Simulation summary

Q: What does HSE06 on r2SCAN geometries give for a Zn atom (neighbours O at 1.88 and 1.96 Å; H at 1.59 Å; nearest metal Zn at 2.66 Å; 1.59 Å from the defect) at an O vacancy holding two H (charge +2; as one H on metal and a hydroxyl; the missing O was bonded to 1 In and 2 Zn; nearest metals Zn at 1.9 Å, In at 2.2 Å, Zn at 2.4 Å, In at 3.1 Å and Zn at 3.6 Å) in amorphous In-Ga-Zn oxide (In:Ga:Zn = 2:1:3) (remark: such values missed their lab check; a learned potential made the glass)?
A: The C_Q (e²qQ/h) of ⁶⁷Zn is 54.4 MHz and the quadrupolar asymmetry is 0.45.